| compound | symmetry | system | theory | result |
|---|---|---|---|---|
| Fe2Ge3O8 | C2/m, monoclinic | at 300 K | r2SCAN+U | κ_lat (a axis) 12 W/m-K; κL,b 13 W/m-K; phonon thermal conductivity parallel to c 18 W/m-K |
| MgFe(CO3)2 | P-1, triclinic | at 300 K | r2SCAN+U | κ_lat (a axis) 10 W/m-K; κL,b 9.8 W/m-K; phonon thermal conductivity parallel to c 9.3 W/m-K |
| CoGaV3Se8 | R3m | at 600 K | r2SCAN meta-GGA | κL 2.7 W/m-K; isotopically pure lattice thermal conductivity 2.7 W/m-K; lattice thermal conductivity κL for 100 nm grains 1.8 W/m-K; lattice heat diffusivity 1.4 mm²/s; heat capacity at constant volume (Cv) 1.98 MJ/(m³ K); heat-capacity-weighted phonon–phonon linewidth in per cent of frequency 2.7 |
| Ca6TeSe5 | C2/m, monoclinic | at 300 K | r2SCAN+rVV10 | κ_lat (a axis) 7.9 W/m-K; κL,b 7.5 W/m-K; phonon thermal conductivity parallel to c 8.2 W/m-K |
| Y2MoO6 | C2/c | at 600 K | r2SCAN meta-GGA | κ_lat (a axis) 1.9 W/m-K; κL,b 1.7 W/m-K; phonon thermal conductivity parallel to c 2.2 W/m-K |
| Rb3Sc3HfSe8 | R-3m, rhombohedral | at 600 K | r2SCAN+rVV10 | κ_lat (a axis) 1.2 W/m-K; κL,b 1.2 W/m-K; phonon thermal conductivity parallel to c 0.69 W/m-K |
| IrTaO4 | I4_1md, tetragonal | at 600 K | r2SCAN meta-GGA | κL 6.5 W/m-K; isotopically pure lattice thermal conductivity 6.5 W/m-K; lattice thermal conductivity κL for 100 nm grains 4.5 W/m-K; lattice heat diffusivity 2.0 mm²/s; heat capacity at constant volume (Cv) 3.33 MJ/(m³ K); heat-capacity-weighted phonon–phonon linewidth in per cent of frequency 2.8 |
| NaNd2OsO6 | P2_1/c, monoclinic | at 600 K | r2SCAN meta-GGA | κL 1.7 W/m-K; isotopically pure lattice thermal conductivity 1.7 W/m-K; lattice thermal conductivity κL for 100 nm grains 1.5 W/m-K; lattice heat diffusivity 0.58 mm²/s; heat capacity at constant volume (Cv) 2.99 MJ/(m³ K); heat-capacity-weighted phonon–phonon linewidth in per cent of frequency 6.3 |
| bazirite (BaZrSi3O9) | - | at 600 K | r2SCAN meta-GGA | κ_lat (a axis) 1.4 W/m-K; κL,b 1.4 W/m-K; phonon thermal conductivity parallel to c 2.1 W/m-K |
| HfMoO4 | C2/m, monoclinic | at 300 K | r2SCAN+U | κ_lat (a axis) 18 W/m-K; κL,b 21 W/m-K; phonon thermal conductivity parallel to c 35 W/m-K |
| In4AsP3 | Amm2 | at 300 K | r2SCAN+rVV10 | κ_lat (a axis) 36 W/m-K; κL,b 32 W/m-K; phonon thermal conductivity parallel to c 34 W/m-K |
| Na4HgAs2 | R-3m, rhombohedral | at 300 K | r2SCAN+rVV10 | κL 1.9 W/m-K; isotopically pure lattice thermal conductivity 1.9 W/m-K; lattice thermal conductivity κL for 100 nm grains 1.4 W/m-K; lattice heat diffusivity 1.3 mm²/s; heat capacity at constant volume (Cv) 1.44 MJ/(m³ K); heat-capacity-weighted phonon–phonon linewidth in per cent of frequency 3.3 |